## Mg₂NiO₄ (Imma), Pt_Ni defect, 1 in every 4 substituted
r2SCAN results
substitution energy: 0.5 eV

## RuIr2Co2 (P-3m1), (10-10) surface, 6.9 Å film
LDA results
density of states within about 0.2 eV of the Fermi level: 1.250 states/eV per atom
spin polarisation near the Fermi level: -33.69 %
largest spin moment on one atom: 1.839 μB

## Co₂Ni₇PtPd₂ (I4mm)
r2SCAN results
formation energy: 0.0 eV/atom

## Al2SnTe (I-42d), neutral Sn vacancy, 32-atom cell, from the pure elements
PBEsol+D3(BJ) results
remark: doubtful: it includes the strain energy of another functional's geometry
formation energy: 2.7 eV

## Sn₂Ge₄SeTe₅ (P1), neutral V_Te defect (site 5 of 5), 24-atom cell, μi = μi(pure element)
WC results
remark: doubtful: it includes the strain energy of another functional's geometry
formation energy: 1.6 eV

## AgZn2GaO4 (I-42m), (100) surface, 4.8 Å film
PBEsol results
surface energy: 1.2 J/m2

## Hf₉Zr₆PSe₂₀Te₉ (P31m)
r²SCAN+D3(BJ) results
density of states within about 0.4 eV of the Fermi level: 0.149 states/eV per atom

## Ba2AgO4 (I4/mmm), (001) surface, 6.4 Å film
PBEsol results
work function: 3.6 eV

## Sc₂RuCo (P4/mmm)
optB86b-vdW results
remark: doubtful: it includes the strain energy of another functional's geometry
formation energy: -0.5 eV/atom

## Ta2Nb (P-3m1), (10-10) surface, 16.1 Å film
v2-sregTM results
share of 589 nm light that the free film absorbs: 24.04 %
share of 193 nm light that the free film absorbs: 22.74 %

## PtSeTe (P21/m), (010) surface, 9.8 Å film
HSE06 results
work function: 5.1 eV

## VCuGa2 (P4/mmm), neutral V-on-Ga antisite, 32-atom cell
r2SCAN results
mean outward shift of the defect site's first shell of neighbours: -0.021 Å
largest shift of a host atom: 0.066 Å